rhombohedral C₃Ge₄Si₆Ta (R3m)
functional: GFN1-xTB (tight binding)
average volume per atom: 17.3 A^3/atom

tetragonal Ag₃Al₃Co₂ (P4/mmm), at 7.5 GPa
functional: PBEsol+SOC
net magnetization: 0.09 μB/atom